{"compound": "BaSnOsO6", "space_group": "C2", "method": "r2SCAN meta-GGA", "N(E) within ~0.4 eV of EF [states/eV per atom]": 0.678}
{"compound": "InIr₂Mg", "space_group": "P4/mmm", "system": "neutral In-site vacancy, simulation box of 32 atoms", "method": "DFT (PBEsol)", "N(E) within ~0.4 eV of EF [states/eV per atom]": 0.617}
{"compound": "CoCN₂ (cobalt carbodiimide)", "space_group": "P6₃/mmc", "system": "neutral C antisite on the N site, simulation box of 32 atoms", "method": "DFT (PBEsol)", "N(E) within ~0.4 eV of EF [states/eV per atom]": 0.425}
{"compound": "Nb2W2STe7", "space_group": "P3m1", "method": "vdW-DF2", "N(E) within ~0.4 eV of EF [states/eV per atom]": 0.508}
{"compound": "Ge₃Ni₅", "space_group": "P6₃/mcm", "system": "Si dopant on a Ge site, 1-in-12 replacement", "method": "HSE06 hybrid DFT", "N(E) within ~0.4 eV of EF [states/eV per atom]": 0.254}
{"compound": "Co₂Cu₈Ni₃Pt", "space_group": "C2", "method": "DFT (PBEsol)", "N(E) within ~0.4 eV of EF [states/eV per atom]": 0.923, "spin polarization ratio near the Fermi energy [%]": -47.52, "maximum site-projected spin moment [Bohr magnetons]": 1.703, "enthalpy of mixing ΔH_mix from the Immm end members CoPt₂Cu₄ and CoNi₂Cu₄ [meV atom⁻¹]": 1.454}
{"compound": "Cu₅Rh", "space_group": "Pm", "method": "r2SCAN meta-GGA", "N(E) within ~0.4 eV of EF [states/eV per atom]": 0.544}
{"compound": "Sn5Ge11", "space_group": "P1", "system": "neutral Ge vacancy (site 11 of 11), 48-atom cell", "method": "DFT (PBEsol)", "remark": "doubtful", "N(E) within ~0.4 eV of EF [states/eV per atom]": 0.185}